DFT results

1. Ga DB (Sb_2O back-bonded) near Al₂O₃/GaSb(001) with Ga termination, 0.0 Å into the GaSb from interface 1, the upper cation-terminated (001) face of GaSb against Al2O3: DFT-r2SCAN (remark: one site in one model; a metastable level in HSE06; the same calculation in HSE06 failed its lab check on Si and SiC) +1/0 CTL relative to the GaSb VBM 0.13 eV, 0/-1 CTL relative to the GaSb VBM 0.12 eV